Simulation summary

Formula & Method & Remark & Reaction energy (electronic) [eV] & Reaction free energy at 200 °C with each gas at 1 bar [eV] & Reaction free energy at 300 °C with each gas at 1 bar [eV] & Reaction free energy at 400 °C with each gas at 1 bar [eV] \\
\hline
reaction Mo(CH2CHCHCH2)3(g) + 3/2 (CH3)2NNH2(g) → Mo(s) + 3/2 CH3NCH2(g) + 21/4 C2H4(g) + 3/2 HCN(g) & rev-vdW-DF2 & this method missed its lab check, putting depositions too far uphill & 2.83 & -2.46 & -3.46 & -4.44 \\